First-principles data

Within r2SCAN + Landauer transport, B at the Σ3 (112)[1-10] symmetric tilt grain boundary (coherent twin) in bcc W (interstitial, 2.71 solute atoms per nm²) (remark: this method missed its lab check on pure metals' clean boundaries; may not be converged) is found to have a solute-induced increase in specific grain boundary resistance of 0.239 fΩ m², an ASR (area-specific resistance) of 1.23 fΩ m², a R̄ of 50.8 % and a conductance per area from the Landauer formula of 0.4116 ×10¹⁵ S/m².
Within LAK + Landauer transport, interstitial O at an asymmetric Σ75 (3 4̄ 0)/(2 1̄1 10) GB in fcc Ir, 52.2° (site ranked 94 of 132 by stability with a machine-learned interatomic potential (1 = most stable), 0.9 solute atoms/nm²) (remark: the same calculation in r2SCAN missed its lab check on pure metals' clean boundaries; the solute changed the boundary's structure) is found to have a solute-induced increase in specific grain boundary resistance of 0.063 fΩ m², an ASR (area-specific resistance) of 0.679 fΩ m², a mean electron reflection probability for incidence from the (3 4̄ 0) grain of 57.8 %, a mean electron reflection probability for incidence from the (2 1̄1 10) grain of 57.1 % and a conductance per area from the Landauer formula of 0.8462 ×10¹⁵ S/m².